* C_Rh in Rh(111) (site depth 4.3 Å), off-site relaxation of C: BEEF-vdW on rescaled rev-vdW-DF2 geometries (remark: the same calculation in rev-vdW-DF2 missed its lab check on pure metals) substitution energy (C taken from gaseous CH4 minus 2 H2, Rh returned to solid Rh) 3.62 eV
* P in place of one Ni atom in the top plane of the ferromagnetic Ni(100) surface: rev-vdW-DF2 (remark: this method missed its lab check on pure metals) substitution energy (P taken from gaseous PH3 minus 3/2 H2, Ni returned to ferromagnetic solid Ni) -2.20 eV, segregation energy (from the like site 5.2 Å deep, negative if this site is favored) -0.89 eV